Task: estimate the HSE06 on r2SCAN geometries result for an In atom (bonded to 6 O; 3.52 Å from the defect) at an O vacancy (charge +2; the missing O was bonded to 1 In and 2 Ga; nearest metals Ga at 2.3 Å, Ga at 2.4 Å, In at 2.6 Å, Zn at 2.8 Å and Ga at 3.1 Å) in non-crystalline In–Ga–Zn oxide with [In]:[Ga]:[Zn] = 2:3:1 (remark: such values missed their lab check, which had only other elements; a learned potential made the glass; includes a lasting rearrangement of the glass).
Answer: ¹¹⁵In quadrupolar coupling constant C_Q 145 MHz

Task: estimate the LAK on r2SCAN geometries result for an In atom (bonded to 6 O; 3.57 Å from the defect) at an O vacancy holding two H (charge 0; as two H on metals; the missing O was bonded to 2 In and 2 Ga; nearest metals Ga at 1.8 Å, In at 2.3 Å, Ga at 2.5 Å, In at 2.6 Å and Ga at 3.5 Å) in amorphous In-Ga oxide (In:Ga = 3:1) (remark: such values missed their lab check, which had only other elements; a learned potential made the glass).
Answer: ¹¹⁵In quadrupolar coupling constant C_Q 189 MHz

Task: estimate the LAK on r2SCAN geometries result for an In atom (bonded to 5 O; 3.72 Å from the defect) at interstitial H (charge -1; as H on metal; nearest metals Zn at 1.6 Å, Zn at 1.8 Å, Ga at 2.5 Å, Zn at 3.1 Å and In at 3.2 Å) in non-crystalline In–Ga–Zn oxide with [In]:[Ga]:[Zn] = 1:3:6 (remark: such values missed their lab check, which had only other elements; a learned potential made the glass; usually not the lowest form at this charge).
Answer: ¹¹⁵In quadrupolar coupling constant C_Q 167 MHz

Task: estimate the DFT-r2SCAN result for an In atom (with a share of the trapped electrons; neighbours O at 2.12, 2.14, 2.14 and 2.25 Å; nearest metal In at 3.18 Å; 2.01 Å from the defect) at an O vacancy (charge 0; the missing O was bonded to 3 In; nearest metals In at 1.9 Å, In at 2.0 Å, In at 2.6 Å, Ga at 2.7 Å and Ga at 3.2 Å) in non-crystalline In–Ga–Zn oxide with [In]:[Ga]:[Zn] = 2:1:3 (remark: such values missed their lab check, which had only other elements; a learned potential made the glass; the sign means little, as η is near 1).
Answer: ¹¹⁵In quadrupolar coupling constant C_Q 74 MHz and asymmetry parameter of the nuclear quadrupole interaction 0.95

Task: estimate the LAK on r2SCAN geometries result for an In atom (bonded to 4 O; to 5 O without the defect; 2.63 Å from the defect) at an O vacancy (charge +2; the missing O was bonded to 3 In and 1 Ga; nearest metals In at 2.3 Å, Ga at 2.4 Å, In at 2.6 Å, In at 2.8 Å and In at 3.8 Å) in amorphous oxide of In and Ga in the atomic ratio 1:1 (remark: such values missed their lab check, which had only other elements; a learned potential made the glass).
Answer: ¹¹⁵In quadrupolar coupling constant C_Q 255 MHz

Task: estimate the LAK on r2SCAN geometries result for an In atom (bonded to 6 O at 2.10 to 2.30 Å) (the lower in coupling of 2 such) in amorphous oxide of In and Zn in the atomic ratio 2:1 (defect-free, quenched sample 3) (remark: such values missed their lab check, which had only other elements; a learned potential made the glass).
Answer: ¹¹⁵In quadrupolar coupling constant C_Q 135 MHz

Q: What does HSE06 on r2SCAN geometries give for an In atom (bonded to 6 O; to 7 O without the defect; 2.93 Å from the defect) at interstitial H (charge -1; as a hydroxyl; nearest metals Zn at 2.4 Å, In at 2.6 Å, In at 2.6 Å, In at 2.7 Å and In at 2.9 Å) in amorphous oxide of In and Zn in the atomic ratio 5:1 (remark: such values missed their lab check, which had only other elements; a learned potential made the glass; metals trap two of the electrons, and in HSE06 such forms are almost never as stable as charge +1; includes a lasting rearrangement of the glass)?
A: The ¹¹⁵In quadrupolar coupling constant C_Q is 194 MHz.

Q: What does r2SCAN with semicore states give for an In atom (bonded to 5 O at 2.07 to 2.19 Å) in non-crystalline In–Ga–Zn oxide with [In]:[Ga]:[Zn] = 1:1:2 (defect-free, quenched sample 8) (remark: such values missed their lab check, which had only other elements; a learned potential made the glass)?
A: The ¹¹⁵In quadrupolar coupling constant C_Q is -200 MHz.